Calculations on C5H7N11O6 in P-1 (pressure: 1 GPa) with vdW-DF-cx (remark: doubtful) yield a hole effective mass mh* harmonically averaged over directions of 9.107 mₑ.